* silver(III) oxide(010) (No. 43), film thickness 9.7 Å: PBE+D3 electron affinity 6.74 eV
* CdHg2S3 (No. 36): PET-OMat-S+D3(BJ) (machine-learned potential) volume 25.7 Å³ per atom
* InSbSe3, neutral missing Se atom (next to 3 Sb) in a sheet, supercell of 35 atoms: PBEsol (remark: doubtful) electron affinity 5.19 eV
* Mg2ZnCd5O8 (Cm): r2SCAN+rVV10 hole mass (harmonic mean over directions) 0.650 m_e
* MgCdS2O8 (Amm2): PBEsol (remark: doubtful: the cell and its end members may not have kept one structure) energy of mixing from MgSO4 and CdSO4 in the Cmcm structure 24.15 meV/atom
* 4H-copper(0001) (No. 194), film thickness 6.3 Å: PBE+D4 (remark: doubtful) density of states within about 0.2 eV of the Fermi level 0.357 states/eV per atom
* ferroelectric lithium niobate(11-20), film thickness 7.8 Å: HSE06@PBE electron affinity 3.45 eV; vs expt.: LiNbO3 (R3c): electron affinity 1.5 eV
* HfZrN2(11-20) (No. 187), film thickness 6.3 Å: PBEsol density of states within about 0.2 eV of the Fermi level 0.586 states/eV per atom
* ZrO2 (Pca21), (100) surface, 5.2 Å film: SevenNet-l3i5 (machine-learned potential) surface energy 0.95 J/m²; vs expt.: ZrO2 (monoclinic, P21/c): mean surface energy 3.4 J/m² (surface enthalpy, anhydrous surface, averaged over facets, calorimetry on nanoparticles)
* MgHg2Te3 (No. 119): r2SCAN formation energy -0.47 eV per atom
* Pt3NiAl6 (No. 156), Cu-on-Pt substitution (site 2 of 3), substitution level 1/9: r2SCAN+SOC (remark: doubtful: it includes the strain energy of another functional's geometry) substitution energy 1.92 eV
* BaSr3 (Fm-3m): PBEsol volume 53.0 Å³ per atom